Calculated properties

formula & space group & case & functional & remark & result & experiment \\
\hline
zirconium titanium silver nitride (ZrTi2AgN) & P4/mmm & - & HSEsol & - & mean density of states in a window of roughly ±0.4 eV centred on E$_F$ 0.515 states/eV per atom & - \\
Fe3Co2Ni7 & Amm2 & - & r²SCAN & - & mean density of states in a window of roughly ±0.4 eV centred on E$_F$ 0.564 states/eV per atom; spin polarisation near the Fermi level -48.98 %; maximum site-projected spin moment 3.124 Bohr magnetons & - \\
Nb$_2$V$_3$Al & P6$_3$/mmc, No. 194 & - & HSE & - & mean density of states in a window of roughly ±0.4 eV centred on E$_F$ 0.805 states/eV per atom & - \\
Hf$_2$Nb$_2$WC$_5$ & R3m, No. 160 & B$_\text{C}$ defect (next to 3 Hf and 3 W), 1 of 20 replaced & GGA-PBEsol & - & mean density of states in a window of roughly ±0.4 eV centred on E$_F$ 0.295 states/eV per atom & - \\
HfZr$_4$C$_2$N$_3$ & I4mm, No. 107 & - & BEEF-vdW & - & mean density of states in a window of roughly ±0.4 eV centred on E$_F$ 0.273 states/eV per atom & - \\
Ruddlesden–Popper Sr$_4$Cr$_3$O$_{10}$ & - & S$_\text{O}$ defect (site 4 of 4), with 5% sulfur & GGA-PBEsol & not the ground state & mean density of states in a window of roughly ±0.4 eV centred on E$_F$ 0.437 states/eV per atom; spin polarisation near the Fermi level 88.20 %; net magnetic moment of the simulation cell (spin only) 11.8 Bohr magnetons; maximum site-projected spin moment 1.692 Bohr magnetons & - \\
IrAg$_2$CuAl$_4$ & P3m1, No. 156 & O$_\text{i}^{0}$ defect, supercell of 32 atoms & r²SCAN & - & mean density of states in a window of roughly ±0.4 eV centred on E$_F$ 0.259 states/eV per atom & - \\
MnCo$_2$Ge & Fm$\bar{3}$m, No. 225 & Fe$_\text{Co}$ defect, 1 of 16 replaced & r²SCAN & - & mean density of states in a window of roughly ±0.4 eV centred on E$_F$ 0.405 states/eV per atom; spin polarisation near the Fermi level 60.98 %; net magnetic moment of the simulation cell (spin only) 39.18 Bohr magnetons; maximum site-projected spin moment 3.258 Bohr magnetons & - \\
CsCl-type NpAs & Pm-3m & - & GGA-PBEsol & - & mean density of states in a window of roughly ±0.4 eV centred on E$_F$ 2.421 states/eV per atom; spin polarisation near the Fermi level 89.98 %; maximum site-projected spin moment 3.494 Bohr magnetons & NpAs (NaCl type, Fm-3m): ordered moment 2.5 μB (for Np) \\
La$_6$Ru$_2$Zn & C2/m, No. 12 & - & r²SCAN & - & mean density of states in a window of roughly ±0.4 eV centred on E$_F$ 0.953 states/eV per atom & - \\
IrCo2Ni & P4/mmm & Al substituting for Co, 1 in 16 & r²SCAN+rVV10 & - & mean density of states in a window of roughly ±0.4 eV centred on E$_F$ 0.830 states/eV per atom; spin polarisation near the Fermi level -43.99 %; net magnetic moment of the simulation cell (spin only) 41.83 Bohr magnetons; maximum site-projected spin moment 2.134 Bohr magnetons & - \\
ordered Co$_2$Si$_{0.5}$Ge$_{0.5}$ & Pmn2$_1$, No. 31 & - & HSE & doubtful: the cells may be in different spin or electronic states, so their differences needn't come from the stated change & mean density of states in a window of roughly ±0.4 eV centred on E$_F$ 0.317 states/eV per atom; spin polarisation near the Fermi level -22.39 %; maximum site-projected spin moment 1.520 Bohr magnetons & - \\